| Compound | Symmetry | System | Functional | Result |
|---|---|---|---|---|
| rhombohedral SbI₃ | - | nanosheet, number of layers: 1 | rev-vdW-DF2 | electron affinity χ 4.16 eV |
| SrCu₂Sb₂ | P4/nmm, No. 129 | (100) face, 4.6 Å slab | DFT-r2SCAN | electronic density of states near the Fermi level (within about 0.2 eV) 0.394 states/eV per atom |
| Hf2Ti2NbC2N3 | Imm2 | - | DFT (LDA) | electronic density of states near the Fermi level (within about 0.4 eV) 0.340 states/eV per atom |
| NiPdSi | Amm2 | - | DFT-PBE | electronic density of states near the Fermi level (within about 0.4 eV) 0.269 states/eV per atom |